| formula | case | theory | remark | average oxygen Born charge along a [e] | average Z*bb(O) [e] | mean cc component of the Born effective charge tensor of O [e] |
|---|---|---|---|---|---|---|
| a (111) superlattice of rock-salt SrO and BaO | 2 and 2 cation planes in turn, stress-free, space group R-3m, pseudocubic axes a ≤ b ≤ c | PBEsol on r²SCAN+rVV10 geometries | not checked against measurements | -2.62 | -2.62 | -2.62 |
| perovskite-structured KNbO₃ | (111) film at +2% biaxial strain, space group Cm, pseudocubic axes a ≤ b ≤ c | PBEsol on r²SCAN+rVV10 geometries | not checked against measurements | -2.90 | -2.88 | -2.88 |
| B1 MgO with 12 substitutional Be on the Mg sublattice per 16-formula-unit supercell | lowest arrangement found, stress-free, space group C2/m, pseudocubic axes a ≤ b ≤ c | PBEsol on r²SCAN+rVV10 geometries | not checked against measurements; the rock-salt cell is probably only metastable; the structure is a saddle, not a minimum | -2.11 | -2.11 | -1.99 |